First-principles data

crystal, symmetry, case, functional, volume [Å³/atom]
YTaN2O, #99, at 5 GPa, GGA-PBEsol, 12.8
Mg3Hg2SeTe4, #160, -, GGA-PBEsol, 32.4
Po3AsP, P2/c, +0.75% biaxial strain in the (100) plane, rev-vdW-DF2, 29.8
InZrN2, P4/mmm, -, PET-OMat-S (machine-learned potential), 12.9